First-principles data

Li3PrBi2 (P-3m1) by r²SCAN -> theoretical density 6.68 g cm⁻³, energy relative to the most stable decomposition products -25 meV per atom, DOS at the Fermi level 0.02 per eV per atom
svyatoslavite (CAS2) by r²SCAN -> r2SCAN high-frequency relative permittivity 2.54
Th2AsON (Pmmn) by r²SCAN -> enthalpy of formation -2.53 eV per atom
trigonal Ca2MnTe3 (P-3m1, #164) by r²SCAN -> magnetization M 0.00 μB/atom